Computed values

- AgZn4(001) slab (Immm), 6.8 Å film: r2SCAN mean distance to the nearest neighbour 2.672 Å, distance between the film's outermost nuclei 5.605 Å, shortest distance between two atoms 2.639 Å
- ScRhPtIn(100) slab (I-4m2), 8.5 Å film: r2SCAN mean distance to the nearest neighbour 2.704 Å, distance between the film's outermost nuclei 7.170 Å, shortest distance between two atoms 2.554 Å